Compound; Symmetry; Method; Hyperbolic bandwidth [eV]; Mean imaginary part of the interband dielectric function from 800 to 2500 nm
AuZn13; C2/m; r2SCAN meta-GGA; 0.00; 76